r2SCAN gives monoclinic CoPdAs6 (space group C2/m) a principal EFG component V_zz at the Co site of -2.15 ×10²¹ V/m², an electric field gradient asymmetry η at the cobalt nucleus of 0.48, an unsigned quadrupole coupling constant (QCC) of Co of 21.8 MHz and a highest Co NQR frequency of 4.56 MHz.
r2SCAN predicts that monoclinic KCrP2O5S2 (space group C2) has a principal EFG component V_zz at the K site of 1.48 ×10²¹ V/m², an electric field gradient asymmetry η at the potassium nucleus of 0.97, an unsigned quadrupole coupling constant (QCC) of K of 2.15 MHz, a highest K NQR frequency of 1.24 MHz, a principal EFG component V_zz at the Cr site of 2.69 ×10²¹ V/m² and an electric field gradient asymmetry η at the chromium nucleus of 0.20.
r2SCAN+rVV10 predicts that monoclinic K3Tm2BiSe6 (space group C2/m) has a principal EFG component V_zz at the Bi site of -7.04 ×10²¹ V/m², an electric field gradient asymmetry η at the bismuth nucleus of 0.00, an unsigned quadrupole coupling constant (QCC) of Bi of 71.9 MHz and a highest Bi NQR frequency of 12.0 MHz.
r2SCAN predicts that Zn2SeS (space group P-4m2) has a principal EFG component V_zz at the Zn site of -0.46 ×10²¹ V/m², an electric field gradient asymmetry η at the zinc nucleus of 0.81, an unsigned quadrupole coupling constant (QCC) of Zn of 1.34 MHz, a highest Zn NQR frequency of 0.367 MHz, a principal EFG component V_zz at the Se site of 3.17 ×10²¹ V/m² and an electric field gradient asymmetry η at the selenium nucleus of 0.00.
r2SCAN gives Ta2AlC MAX phase (space group P63/mmc) a principal EFG component V_zz at the Ta site of 12.3 ×10²¹ V/m², an electric field gradient asymmetry η at the tantalum nucleus of 0.00, an unsigned quadrupole coupling constant (QCC) of Ta of 940 MHz, a highest Ta NQR frequency of 202 MHz, a principal EFG component V_zz at the Al site of -3.91 ×10²¹ V/m² and an electric field gradient asymmetry η at the aluminum nucleus of 0.00.
r2SCAN gives monoclinic CsHS2O6F2 (space group C2/c) a principal EFG component V_zz at the F site of 24.1 ×10²¹ V/m² and an electric field gradient asymmetry η at the fluorine nucleus of 0.01.
r2SCAN gives InGaN2 (space group I-42d) a principal EFG component V_zz at the In site of 3.91 ×10²¹ V/m², an electric field gradient asymmetry η at the indium nucleus of 0.00, an unsigned quadrupole coupling constant (QCC) of In of 72.9 MHz, a highest In NQR frequency of 12.2 MHz, a principal EFG component V_zz at the Ga site of -1.26 ×10²¹ V/m² and an electric field gradient asymmetry η at the gallium nucleus of 0.00.
r2SCAN gives tetragonal Ba5Ge2Sb (space group I4/mcm) a principal EFG component V_zz at the Ge site of 12.8 ×10²¹ V/m², an electric field gradient asymmetry η at the germanium nucleus of 0.12, an unsigned quadrupole coupling constant (QCC) of Ge of 60.6 MHz, a highest Ge NQR frequency of 10.1 MHz, a principal EFG component V_zz at the Sb site of 6.71 ×10²¹ V/m² and an electric field gradient asymmetry η at the antimony nucleus of 0.00.
r2SCAN+rVV10 gives SrCaBiI (space group R-3m) a principal EFG component V_zz at the I site of -4.58 ×10²¹ V/m², an electric field gradient asymmetry η at the iodine nucleus of 0.00, an unsigned quadrupole coupling constant (QCC) of I of 76.2 MHz and a highest I NQR frequency of 22.9 MHz.
r2SCAN predicts that Sc2Bi (space group P4/nmm) has a principal EFG component V_zz at the Bi site of 1.14 ×10²¹ V/m², an electric field gradient asymmetry η at the bismuth nucleus of 0.00, an unsigned quadrupole coupling constant (QCC) of Bi of 11.6 MHz and a highest Bi NQR frequency of 1.93 MHz.
r2SCAN+rVV10 gives monoclinic BHSe (space group C2/m) a principal EFG component V_zz at the B site of -2.01 ×10²¹ V/m², an electric field gradient asymmetry η at the boron nucleus of 0.17, an unsigned quadrupole coupling constant (QCC) of B of 1.97 MHz, a highest B NQR frequency of 0.991 MHz, a principal EFG component V_zz at the H site of 1.98 ×10²¹ V/m² and an electric field gradient asymmetry η at the hydrogen nucleus of 0.02.
r2SCAN gives orthorhombic GdY2PdPt2In3 (space group Amm2) a principal EFG component V_zz at the Gd site of 7.73 ×10²¹ V/m², an electric field gradient asymmetry η at the gadolinium nucleus of 0.46, an unsigned quadrupole coupling constant (QCC) of Gd of 238 MHz, a highest Gd NQR frequency of 123 MHz, a principal EFG component V_zz at the Y site of 4.16 ×10²¹ V/m² and an electric field gradient asymmetry η at the yttrium nucleus of 0.32.
r2SCAN+rVV10 predicts that monoclinic CH6N2OS (space group P21/c) has a principal EFG component V_zz at the S site of 22.0 ×10²¹ V/m², an electric field gradient asymmetry η at the sulfur nucleus of 0.39, an unsigned quadrupole coupling constant (QCC) of S of 36.9 MHz and a highest S NQR frequency of 18.9 MHz.
r2SCAN+U+rVV10 gives rhombohedral NaAg2CrBr6 (space group R3) a principal EFG component V_zz at the Na site of 0.017 ×10²¹ V/m², an electric field gradient asymmetry η at the sodium nucleus of 0.00, an unsigned quadrupole coupling constant (QCC) of Na of 0.042 MHz, a highest Na NQR frequency of 0.021 MHz, a principal EFG component V_zz at the Cr site of 0.049 ×10²¹ V/m² and an electric field gradient asymmetry η at the chromium nucleus of 0.00.
r2SCAN+rVV10 predicts that orthorhombic BiCuPdTe3 (space group P212121) has a principal EFG component V_zz at the Bi site of 18.1 ×10²¹ V/m², an electric field gradient asymmetry η at the bismuth nucleus of 0.94, an unsigned quadrupole coupling constant (QCC) of Bi of 184 MHz, a highest Bi NQR frequency of 28.4 MHz, a principal EFG component V_zz at the Cu site of 2.35 ×10²¹ V/m² and an electric field gradient asymmetry η at the copper nucleus of 0.19.
r2SCAN+rVV10 predicts that TeSe2 (space group R-3m) has a principal EFG component V_zz at the Te site of 1.81 ×10²¹ V/m², an electric field gradient asymmetry η at the tellurium nucleus of 0.00, a principal EFG component V_zz at the Se site of 2.04 ×10²¹ V/m² and an electric field gradient asymmetry η at the selenium nucleus of 0.00.